Simulation summary

formula & space group & functional & remark & result \\
\hline
CaCr2O5 & P21/m & GGA-PBEsol & not the ground state & formation energy per atom -2.2 eV atom⁻¹ \\
AgGdOS & P4/nmm & GGA-PBEsol & - & m_e* 0.25 m_e \\
Al6Ni5 & Immm & HSE12s & - & density of states within about 0.4 eV of the Fermi energy 0.293 states/eV per atom \\
Cd4SSe2Te & I-42m & AM05 & - & directionally averaged hole effective mass (harmonic mean) 0.190 m_e; G_H 14.63 GPa; Hill-averaged Young's modulus 40.14 GPa; elastic stiffness coefficient c11 63.43 GPa; elastic stiffness coefficient c12 46.48 GPa \\